Calculated properties

1. trigonal Y₂HgSe₄ (P3̄m1, No. 164): r2SCAN+rVV10 density 5.63 g/cm³, energy above competing phases 89 meV/atom, cohesive energy 4.44 eV/atom
2. orthorhombic AlOBr (Pmmn, No. 59): r2SCAN+D4 density 4.12 g/cm³, energy above competing phases 53 meV/atom
3. tetragonal BaYBi (I4/mmm, No. 139): DFT (PBE) density 6.32 g/cm³, energy above competing phases 36 meV/atom, cohesive energy 3.59 eV/atom, states at Fermi level 0.93 per eV per atom
4. monoclinic Ru₂GaGe (P2₁, No. 4): r2SCAN meta-GGA density 10.15 g/cm³, energy above competing phases 23 meV/atom, cohesive energy 5.10 eV/atom, states at Fermi level 0.67 per eV per atom
5. tetragonal Mg₂ZrNi₂ (I4/mmm, No. 139): r2SCAN meta-GGA density 5.06 g/cm³, energy above competing phases 49 meV/atom, cohesive energy 3.91 eV/atom, states at Fermi level 0.53 per eV per atom
6. orthorhombic La₄C₂Cl₅ (Immm, No. 71): r2SCAN+rVV10 density 4.67 g/cm³, energy above competing phases -34 meV/atom, cohesive energy 5.57 eV/atom, states at Fermi level 0.19 per eV per atom
7. CsNaPd4As4 (C2/m): r2SCAN meta-GGA density 6.35 g/cm³, energy above competing phases 16 meV/atom, cohesive energy 3.47 eV/atom, states at Fermi level 0.31 per eV per atom
8. rhombohedral Li₆TlSbO₆ (R3̄m, No. 166): r2SCAN meta-GGA density 5.40 g/cm³, energy above competing phases 2 meV/atom, cohesive energy 4.11 eV/atom
9. orthorhombic Cs₂PtAs₂ (Cmcm, No. 63): r2SCAN meta-GGA density 5.89 g/cm³, energy above competing phases -25 meV/atom, cohesive energy 3.21 eV/atom
10. claudetite II (As₂O₃) (P2₁/c, No. 14): r2SCAN meta-GGA density 4.03 g/cm³, energy above competing phases -118 meV/atom, cohesive energy 4.12 eV/atom [experiment: density = 4020 kg/m³ (monoclinic (claudetite II)), cohesive energy = 4.1007 eV per atom (claudetite, 0 K)]
11. rhombohedral CuSbF₆ (R3̄, No. 148): r2SCAN meta-GGA density 4.17 g/cm³, energy above competing phases 58 meV/atom, cohesive energy 3.64 eV/atom, states at Fermi level 0.17 per eV per atom
12. cubic Y₂NiCu (Fm3̄m, No. 225): r2SCAN meta-GGA density 6.26 g/cm³, energy above competing phases 49 meV/atom, cohesive energy 4.46 eV/atom, states at Fermi level 0.75 per eV per atom
13. KAgThCl6 (P-3): r2SCAN+rVV10 density 4.46 g/cm³, energy above competing phases -21 meV/atom, cohesive energy 4.16 eV/atom
14. rhombohedral BaIrBe₂ (R3̄m, No. 166): r2SCAN meta-GGA density 7.49 g/cm³, cohesive energy 4.48 eV/atom, states at Fermi level 0.46 per eV per atom
15. RuP (Pnma): r2SCAN meta-GGA density 8.13 g/cm³, energy above competing phases -25 meV/atom, cohesive energy 5.47 eV/atom, states at Fermi level 0.20 per eV per atom [experiment: density = 8.194 g/cm³ (x-ray)]
16. orthorhombic Na₄V₂O₇ (P2₁2₁2₁, No. 19): r2SCAN meta-GGA density 2.70 g/cm³, energy above competing phases -10 meV/atom, cohesive energy 4.99 eV/atom